Computed values

r2SCAN+D3(BJ) predicts that PdS4Se2Ta2 (space group C2/m, monoclinic) has an electronic density of states near the Fermi level (within about 0.4 eV) of 0.144 states/eV per atom.
LDA gives GaZnZr4 (space group I422, tetragonal) an electronic density of states near the Fermi level (within about 0.4 eV) of 0.893 states/eV per atom.
LDA predicts that CrTa2V2W (space group P4mm, tetragonal) has an electronic density of states near the Fermi level (within about 0.4 eV) of 1.071 states/eV per atom.
optB88-vdW gives Ag2InScTi2 (space group I4mm, tetragonal) an electronic density of states near the Fermi level (within about 0.4 eV) of 1.139 states/eV per atom, a spin polarization near EF of 10.36 % and a maximum spin magnetic moment on a single atom of 0.925 Bohr magnetons.